Calculated properties

Compound  Symmetry  System  Theory  Remark  Result
hydroxylated bixbyite In2O3(111), with 3.4 bridging OH per nm²  -  reaction O-H* + InBr3 → O-InBr2* + HBr (first ligand exchange), 1.78 nm² cell  r2SCAN+rVV10  -  ΔZPE_ads before reaction 0.02 eV; zero-point correction to ΔE_rxn, from the separated reactants to the separated products -0.14 eV
amorphous In-Ga-O with In:Ga = 1:5  -  O atom (bonded to 1 In and 2 Ga; 3.82 Å from the defect) at interstitial H (charge +1; as a hydroxyl; nearest metals Ga at 2.5 Å, In at 2.6 Å, Ga at 2.6 Å, In at 2.6 Å and Ga at 2.7 Å)  r2SCAN  such values missed their lab check; a learned potential made the glass  C_Q(¹⁷O) 5.98 MHz; asymmetry η_Q of the quadrupole coupling tensor 0.11
amorphous In-Ga oxide (In:Ga = 1:1)  -  O atom (neighbours Ga at 1.89 Å (which has 4 O), Ga at 1.92 Å (4 O), Ga at 1.97 Å (5 O); 2.43 Å from the defect) at an O vacancy holding one H (charge +1; as H on metal; the missing O was bonded to 3 Ga; nearest metals Ga at 1.7 Å, Ga at 2.0 Å, Ga at 2.3 Å, Ga at 3.3 Å and In at 3.5 Å)  HSE06 on r2SCAN geometries  such values missed their lab check; a learned potential made the glass  C_Q(¹⁷O) 4.78 MHz; asymmetry η_Q of the quadrupole coupling tensor 0.48
alpha-gallium nitride  -  fluorine–manganese defect pair (FN–MnGa), N↑ − N↓ equivalent to 4 μB at q = 0 and 5 μB at q = -1  HISS  one charge is never the lowest (negative U); may be a broken-symmetry spin state; it has rearranged away from the named sites; such values missed their lab check  PL FWHM (0 K, hole capture, initial charge -1) 0.46 eV
amorphous In-Ga-Zn oxide (In:Ga:Zn = 3:2:1)  -  In atom (bonded to 5 O at 2.11 to 2.27 Å), defect-free, quenched sample 7  r2SCAN  such values missed their lab check, which had only other elements; a learned potential made the glass  ¹¹⁵In NQCC (C_Q) 176 MHz; asymmetry η_Q of the quadrupole coupling tensor 0.27
amorphous Ga-Zn-O with Ga:Zn = 5:1  -  O atom (neighbours Ga at 1.84 Å (which has 4 O), Ga at 2.01 Å (4 O), Zn at 2.05 Å (5 O), Ga at 2.23 Å (5 O); 2.58 Å from the defect) at an O vacancy (charge +2; the missing O was bonded to 3 Ga; nearest metals Ga at 2.1 Å, Ga at 2.6 Å, Ga at 2.7 Å, Ga at 2.9 Å and Ga at 3.8 Å), spectrum broadened by 1 eV, photon energies calibrated using the experimental ZnO peak  r2SCAN with half a core hole  not checked against measurements; a learned potential made the glass; includes a lasting rearrangement of the glass  O K-edge absorption intensity at the top of peak 1 of 3 (as a cross section) 1.06 Mb; O K-edge absorption cross section at the 2nd of 3 peaks 1.00 Mb; O K-edge XANES intensity at the top of peak 3 of 3 (as a cross section) 0.94 Mb
interstitial O near the interface of amorphous HfO2 on amorphous InGaZnO4  -  1.1 Å into the amorphous HfO2 from interface 2, bonded to 1 Hf + 1 O + 1 Zn at charge +2, bonded to 3 Hf at charge -2  TASK  one site in one model; a metastable level in HSE06; the same calculation in HSE06 missed its lab check  (0/-1) charge transition level above the VBM of amorphous InGaZnO₄ 1.85 eV
diamond (carbon)  -  sulfur–hydrogen defect pair (S(C)–Hᵢ), Cs-symmetric defect, net charge -1  PBEsol at r2SCAN's lattice  -  hydrogen–sulfur bond distance in the defect center 1.299 Å
N2 adsorbed on Ru(0001) precovered with 5.9 Cl per nm²  -  1.02 nm² cell  rev-vdW-DF2  -  minimum adsorbate–surface N–Ru distance 1.98 Å; N–N bond length in the adsorbate 1.12 Å
splitting of the SiHF-Si bond by NH₂O⁻ at a (100)-type edge atom of a water-solvated ten-atom silicon cage with dangling bonds saturated by hydrogen  -  3 added explicit waters, c(etchant) = 1 mol/L, along the associative path  r2SCAN-D4/SMD//B3LYP-D4  this method missed its lab check; no saddle was found, so a constrained structure stands in for it  relative Gibbs energy of TS1 (Si-O formation, 25 °C, separated reactants taken as zero) 20.8 kJ mol⁻¹
a C vacancy near the interface of SiO2 on 4H-SiC(1-100)  -  1.2 Å into the 4H-SiC from interface 2, at a site bonded to 4 Si  TASK  one site in one model; a metastable level in HSE06; not converged with the cell's size; the same calculation in HSE06 missed its lab check  E(+2/+1) − E_V in terms of the 4H-SiC valence band edge 1.58 eV
bare Al(111)  -  ordered monolayer of the amine C18H39N (R-NH2 → RNH2*, R = octadecyl), 3.63 molecules per nm², 1 per cell  r2SCAN+rVV10 on rev-vdW-DF2 geometries  not checked against measurements; a thicker slab binds a little more weakly  monolayer formation energy per molecule from the uncoated substrate and the vapor (negative values favorable) -2.17 eV
loss of one H atom from adsorbed CH₃OH to the surface, forming CH₃O* and H*, on Al-terminated Ni₂Al₃(10-11)  -  -  RPBE//rev-vdW-DF2  -  activation energy from the adsorbed reactant 0.32 eV; energy of the activated complex relative to the reactant in the gas phase -0.14 eV
zinc blende Al0.67Sc0.33N with Ca on 4.17% of the cation sites and Ti on 4.17% of the cation sites  -  stress-free, one quasi-random Al28Sc16Ti2Ca2N48 cell  HSE06 on r2SCAN+rVV10 geometries  not checked against measurements  valence-band maximum relative to that of the wurtzite phase, aligned at the anions 0.14 eV; ΔCBM vs. wurtzite, anion alignment -0.09 eV
unsupported 6-cation-layer HfO₂ (001) slab cleaved from the monoclinic P21/c phase  -  2 × 1 lateral supercell, no passivation, Nb_Hf ×1 and N_O ×1 per 53 Å² cell, dopants in the outermost cation plane  one-shot HSE06 on r2SCAN+rVV10 orbitals and geometries  not checked against measurements  solution energy of Nb taking up monoclinic NbON and giving off monoclinic HfO₂ -0.276 eV per Nb
cubic calcium fluoride  Fm-3m  fluorine vacancy (VF), N↑ − N↓ equivalent to 1 μB at q = 0 and 0 μB at q = -1  HSE06 + one-dimensional multiphonon theory  near or past the s-wave limit, so it only shows fast capture; such values missed their lab check badly, and real capture can be far faster  σ_n(T = 300 K) for direct multiphonon capture of an electron at a defect of charge 0 6.1e-14 cm²; σ_n(T = 150 K) for direct multiphonon capture of an electron at a defect of charge 0 8.5e-14 cm²; σ_n(T = 450 K) for direct multiphonon capture of an electron at a defect of charge 0 5e-14 cm²; electron trapping coefficient at 300 K via direct multiphonon emission, trap charge state 0 prior to capture 9.6e-07 cm³/s; local Arrhenius activation energy of the electron-capture cross-section σ_n at about 300 K, trap charge 0 before capture -0.01 eV
amorphous Ga2O3  -  O atom (neighbours Ga at 1.89 Å (which has 4 O), Ga at 1.92 Å (4 O), Ga at 1.93 Å (5 O); 2.17 Å from the defect) at an O vacancy holding one H (charge +1; as H on metal; the missing O was bonded to 3 Ga; nearest metals Ga at 1.9 Å, Ga at 2.0 Å, Ga at 2.4 Å, Ga at 2.8 Å and Ga at 3.6 Å)  r2SCAN ΔSCF  not checked against measurements; a learned potential made the glass; without the cell's charged background, about 0.2 eV higher per unit of positive charge  O 1s core-level binding energy shift relative to the O average in the defect-free film 0.33 eV
β-Si3N4(0001) with 6.0 NH2 and 6.0 NH per nm²  -  band of the antisymmetric N-H stretch of weakly hydrogen-bonded NH2 bonded to Si (3 modes per cell) at the reacting site before the step N-H* + RuCp2 → N-Ru(C5H5)* + CpH, 1.5 nm² cell  r2SCAN+rVV10  such values missed their lab check in r2SCAN+rVV10; rough for a hydrogen-bonded group  Morse-corrected vibrational frequency 3441 1/cm
GaN, layered hexagonal, buckling suppressed by constraint, cation-site dopants Zn (25%) and Ge (25%)  -  fully relaxed, single Ga₂₄Zn₁₂Ge₁₂N₄₈ SQS  r2SCAN  not checked against measurements  lattice constant a 3.306 Å; c-axis lattice constant 4.766 Å
amorphous In-Ga-Zn oxide (In:Ga:Zn = 1:1:4)  -  Zn atom (bonded to 5 O; 2.43 Å from the defect) at interstitial H (charge +1; as a hydroxyl; nearest metals Zn at 2.4 Å, Zn at 2.4 Å, Zn at 2.4 Å, Zn at 2.6 Å and In at 2.7 Å)  r2SCAN  such values missed their lab check; a learned potential made the glass; includes a lasting rearrangement of the glass  zinc-67 quadrupolar coupling C_Q 22.2 MHz; asymmetry η_Q of the quadrupole coupling tensor 0.73
corundum (alumina)  -  carbon–zinc defect pair (CO–ZnAl), charge +2, spin 1/2, about C1 symmetry, nucleus: Zn with 3 O at 1.85 to 2.13 Å and 1 C at 2.11 Å, part of the defect, 2.11 Å from the atom with the most spin  r2SCAN on HSE06 geometries  -  ⁶⁷Zn electric quadrupole coupling e²qQ/h -28.9 MHz; ∫(ρ↑ − ρ↓) dV over the atom's Voronoi cell 0.046 electrons
wet-etch step in which H₃PO₄ in water breaks the Cd-Se bond of the CdSe cluster model Cd(OH)(H₂O)₂-SeH  -  extra explicit H2O: 3, etchant: 1 mol/L, pathway: direct, no adduct  ωB97M-V/SMD//B3LYP-D4  this method missed its lab check; the change with temperature is unreliable; the metal has fewer neighbors than in many solids, so may react far more easily than its film; the metal may hold too few waters; ωB97M-V's barriers on metals are below measured ones  overall free-energy barrier ΔG‡ (80 °C, largest climb from the reactants or any earlier minimum, even an off-pathway one) 42.3 kJ mol⁻¹; log10 of the Eyring rate constant per bond (s⁻¹) at 80 °C and 1 M etchant 6.6; overall free-energy barrier ΔG‡ (160 °C, largest climb from the reactants or any earlier minimum, even an off-pathway one) 40.6 kJ mol⁻¹; log10 of the Eyring rate constant per bond (s⁻¹) at 160 °C and 1 M etchant 8.1
adsorbate-free Ir (111) facet  -  C atom (bonded to 3 H and C; one of 3 alike) of intact adsorbed tBuOH, adsorption density 0.98 nm⁻²  r2SCAN ΔSCF on r2SCAN+rVV10 geometries  its lab check passed, but had no case like this  C 1s core-level binding energy relative to E_F (calibrated against one experimental peak) 284.27 eV
monoclinic zirconia  -  manganese substituting for zirconium (MnZr), charge +1, spin 2, about C1 symmetry, nucleus: Mn with 6 O at 1.83 to 2.05 Å, part of the defect and with the most spin  HSE06  not checked against measurements  ⁵⁵Mn quadrupole coupling constant C_Q 27.9 MHz; asymmetry of the EFG tensor 0.77
amorphous Al2SiO5  -  reaction Al-O + H2 → Al-H + H-O of one molecule with one Al-O bond, at one 1.92 Å bond picked for a low transition state, with the attacked Al bonded to 5 O, and the leaving O to 3 Al at angles of 124° and 127° to the bond  transition-state theory on r2SCAN+rVV10  not checked against measurements; a learned potential made the glass; no tunnelling or back reaction  log₁₀ A (pre-exponential factor A in s⁻¹, with zero-point correction, 25 °C) 11.6; log₁₀ A (pre-exponential factor A in s⁻¹, with zero-point correction, 400 °C) 11.5; log₁₀ A (pre-exponential factor A in s⁻¹, with zero-point correction, 900 °C) 11.4
hydrogen-covered germanium (001) 2×1 surface  -  reaction Ga(CH3)3(g) + H* → Ga(CH3)2* + CH4(g) (exchange with a surface group; the two bonds swap partners) at a surface Ge atom, in-plane supercell area 2.56 nm²  r2SCAN+rVV10  -  ZPE correction to the activation barrier, relative to the adsorbed state 0.00 eV; ΔE_ZPE of the TS with respect to the separated reactants 0.02 eV; ΔZPE_ads before reaction 0.02 eV; zero-point correction to ΔE_rxn, from the separated reactants to the separated products 0.08 eV
wurtzite zinc oxide  P6₃mc  sulfur–vacancy defect pair (SO–VZn), charge -1, spin 1/2, about Cs symmetry, nucleus: O with 3 Zn at 1.89 to 1.90 Å, 3.01 Å from the atom with the most spin, mean of 2 alike  HSE06  this charge is never the stable one  ¹⁷O Fermi contact term -19.7 MHz; anisotropic ¹⁷O hyperfine coupling constant b (A∥ = a + 2b) -14.4 MHz; e²qQ/h for ¹⁷O 2.83 MHz; asymmetry of the EFG tensor 0.04; ∫(ρ↑ − ρ↓) dV over the atom's Voronoi cell 0.086 electrons; s-orbital spin population in the atom's PAW sphere 0.003 electrons
diamond (Fd-3m) with Sb on 0.781% of the C sites (1.4×10²¹ cm⁻³)  -  periodic array of neutral dopants, at the undoped r2SCAN lattice, no spin-orbit coupling  r2SCAN  not checked against measurements  impurity potential seen by electrons 0.00 eV from E_C at a crystal momentum transfer of 0.88 Å⁻¹ (rms matrix element × V_cell) 51 eV Å³
w-ZnO:Be with Be at 25% of cation sites  -  Zn₃₆Be₁₂O₄₈ SQS (one configuration), (0001) film strained biaxially by +2%, homogeneous +P to -P or reverse switching through the layered hexagonal structure  r2SCAN+rVV10  -  mean anion–cation relative displacement 1.085 Å; Z* of an anion averaged over its travel -2.04 e
amorphous LaAlO3  -  reaction Al-O + H2 → Al-H + H-O of one molecule with one Al-O bond, lowest found in a search over such bonds  r2SCAN on r2SCAN+rVV10 geometries  barely checked against measurements; a learned potential made the glass; probably about 0.2 eV too low, to judge by coupled cluster on molecules; the search is unsure in glasses with a metal; the molecule may have easier ways to react; the attacked bond doesn't fully break  E_TS (vs. free gas + empty glass) 1.00 eV
MoOCl₄* + SiI₃* → MoOCl₃* + SiClI₃* on Si-terminated h-MoSi₂(10-11)  -  -  optB88-vdW//rev-vdW-DF2  this method puts whole depositions too far uphill; the surface itself rearranges; an adsorbate has partly split  reaction energy with each species adsorbed separately 0.39 eV
amorphous In-Ga-O with In:Ga = 2:1  -  O atom (neighbours Ga at 1.85 Å (which has 4 O), In at 2.08 Å (5 O), In at 2.31 Å (5 O); 2.19 Å from the defect) at an O vacancy (charge +2; the missing O was bonded to 2 In and 2 Ga; nearest metals In at 2.1 Å, Ga at 2.2 Å, In at 2.2 Å, Ga at 2.5 Å and Ga at 3.7 Å)  r2SCAN  not checked against measurements; a learned potential made the glass; without the cell's charged background, about 0.2 eV higher per unit of positive charge; with the core hole its sign may differ  initial-state O 1s binding energy relative to the average for oxygen in the defect-free film 0.59 eV; O 1s binding energy shift in the initial-state approximation, relative to the same atom without the defect 1.06 eV